Crystal, Symmetry, Functional, Unit-cell edge length a [Å], Lattice constant b [Å], Unit-cell edge length c [Å]
Al5P4Sb, No. 8, r2SCAN meta-GGA, 13.15, 3.967, 9.723